Calculated properties

* ordered Hf0.5Zr0.5O2 (space group Pc), Ta at the Hf position complexed with La at the Hf position, polar orthorhombic phase, Hf and Zr in alternate (001) planes, charge +1, spin 1/2, about C1 symmetry, nucleus: O with 1 O at 2.08 Å, 1 Hf at 2.10 Å, 1 Zr at 2.10 Å and 1 La at 2.32 Å, with the most spin: HSE06 (remark: a lower, rearranged state exists) p-orbital spin population in the atom's PAW sphere 0.454 electrons
* Al(N(CH3)2)(iPr-amd) adsorbed on Al/Cu-terminated η2-CuAl(001) (axes b < c < a), iPr-amd: N,N'-diisopropylacetamidinate: rev-vdW-DF2 (remark: this method missed its lab check) formation energy referenced to solid Al and gas-phase CH4, NH3 and H2 5.37 eV
* cubic zinc-blende GaN with 37.5% of the cations substituted by Zn and 12.5% by W, stress-free, one quasi-random Ga24Zn18W6N48 cell: r²SCAN (remark: not checked against measurements) a lattice parameter 4.578 Å
* amorphous phase of Zr2Al2O7, reaction Zr-O + HCl → Zr-Cl + H-O of one molecule with one Zr-O bond, at one 2.17 Å bond picked as typical, with the attacked Zr bonded to 8 O, and the leaving O to 1 Al and 2 Zr at angles of 97° and 112° to the bond: r2SCAN+rVV10 (remark: this method missed its lab check on reaction energies; a learned potential made the glass; other bonds change too; the search is unsure in glasses with a metal; the molecule splits at another bond first; the attacked bond doesn't fully break) ΔEr with respect to the isolated gas molecule and the empty glass host (exothermic if < 0) 2.18 eV
* Σ3 (111)[1-10] symmetric tilt grain boundary in fcc Ag, pulled along its normal at 0 K with the lateral lattice held, 12-site bicrystal 2.9 Å across at its narrowest with boundaries 14 Å apart, 450 eV cutoff, strain counted from the clean bicrystal's length: r²SCAN distance between the Ag–Ag neighbours stretched most by the load at the highest stress 3.30 Å, largest free-volume sphere radius at peak stress, measured to the nearest nucleus 2.2 Å, greatest lateral slip between neighboring atoms at the critical strain (peak stress) 0.0 Å
* reaction Mo(CH2CHCH2)Cp(CO)2* → Mo(cyclo[CCHCHCHCH])(CH2CHCH2)(CO)2* + H* on Mo(321) precovered with 1.8 CH2CHCH2 per nm², 1.67 nm² cell: rev-vdW-DF2 (remark: this method missed its lab check on clean surfaces' barriers; the layer rearranges into a higher form than its reference, and a lower one may exist; an adsorbate's ring lies on the surface, and has nearly left its metal; the search may have missed a lower arrangement of the layer) activation energy (Ea) relative to the adsorbed reactant state 0.95 eV
* water impurity in amorphous Ga2O3 (one extra H2O, in molecular form or as two OH groups): HISS (remark: a learned potential made the glass; not checked against measurements, and a related check on crystals missed) standard deviation over sites neighbouring voids of the molecule → 2 OH dissociation energy 0.35 eV
* cubic Y2O3 (space group Ia-3), Cu at the Y position, charge +2, spin 1, on the Y site with 6 O at a mean 2.28 Å, about C1 symmetry, nucleus: O with 3 Y at 2.30 to 2.36 Å, with the most spin, mean of 2 alike: DD-PBE0 on HSE06 geometries (remark: a lower, rearranged state exists) Fermi contact hyperfine coupling a_iso of ¹⁷O -22.3 MHz, electron–nuclear dipolar coupling constant T for ¹⁷O (A∥ = A_iso + 2T) -63.7 MHz, e²qQ/h for ¹⁷O -16.1 MHz, net spin within the atom's Voronoi cell 0.884 electrons
* W(110) with no preadsorbed species, band of the antisymmetric C-H stretch of CH3 bonded to C (2 modes per cell) at the reacting site after the step EtSH → SEt* + H* (EtSH dissociates at a bond to H), 1.1 nm² cell: GGA-PBEsol (remark: not checked against measurements; the product may have lower forms) integrated IR absorption intensity per cell, polarised along the surface normal 2.7 km/mol
* ZrC (space group Fm-3m), vacancy-mediated W diffusion, on Zr's site, paired with a vacancy of Zr: PBEsol on r2SCAN geometries (remark: not checked against measurements; a lower path may be missing; activation energies built on it missed their lab check) migration barrier in all three dimensions 6.12 eV, maximum saddle-point energy of the dopant-moving jumps, with the lowest dopant–vacancy pair as zero 6.12 eV
* gas-phase dissociative electron attachment e⁻ + MnCp(CO)2(NH3) → Mn(CO)2(NH3)⁻ + Cp: ωB97M-V//ωB97X-D3(BJ) (remark: not checked against measurements; the double hybrid and the other functionals disagree; a ground state's spin is unsure; spin-contaminated) thermodynamic threshold energy at 0 K 3.61 eV
* reactant complex of the gas-phase oxidative addition Rh(EtCp)(CO) + SiH2Cl2 → Rh(SiH2Cl)(EtCp)Cl(CO), singlet: ωB97M-V//ωB97X-D3(BJ) (remark: not checked against measurements) enthalpy relative to the separated reactants at 298 K -71.8 kJ mol⁻¹
* SiH3Cl* → SiH3* + Cl* on Si-terminated NbSi2(10-12) with 13.7 Si/nm² preadsorbed, 1.53 nm² cell: optB88-vdW//rev-vdW-DF2 (remark: the same calculation in rev-vdW-DF2 missed its lab check on clean surfaces' barriers; the surface itself rearranges; the layer has a lower arrangement that the search missed) reverse activation energy relative to the separately adsorbed products 1.66 eV
* 3C-GaP, H interstitial complexed with a Ga vacancy, charge -2, C3v symmetry, atom: the defect's H, with 1 P as neighbours: r²SCAN largest wavenumber from the one-atom partial Hessian (rest of the lattice frozen) 2298 cm⁻¹, single-atom vibrational frequency along the axis of intermediate stiffness with all other atoms frozen 581 cm⁻¹, ν̃_E (softest axis, all other atoms fixed) 577 cm⁻¹
* CH3C(C)NC on Al/Co-terminated CoAl(110) with 2.2 preadsorbed I atoms/nm², 0.91 nm² cell: rev-vdW-DF2 (remark: this method missed its lab check on clean surfaces) E_f [CH4(g)/NH3(g)/H2(g) reference] 4.50 eV
* amorphous In-Ga mixed oxide with a molar In-to-Ga ratio of 2:1, O atom (bonded to 4 In at 2.16 to 2.30 Å), defect-free, quenched sample 3: r²SCAN (remark: such values missed their lab check; a learned potential made the glass) ¹⁷O quadrupolar coupling constant C_Q -1.96 MHz, EFG asymmetry parameter η 0.89